First-principles data

crystal  system  theory  result
sinoite (disilicon dinitride oxide)  nitrogen–silicon divacancy (V_N–V_Si), q = 0, S = 1/2, approximately C1 symmetry  r2SCAN on HSE06 geometries  total nitrogen spin population 0.89 electrons; total oxygen spin population 0.10 electrons; total silicon spin population 0.01 electrons
beta-silicon nitride  N-site vacancy (V_N), -2 charge state, spin-1/2, at the N site with 3 Si neighbors at an average distance of 1.74 Å, near-Cs symmetry  PBEsol on HSE06 geometries  total nitrogen spin population 0.30 electrons; total silicon spin population 0.70 electrons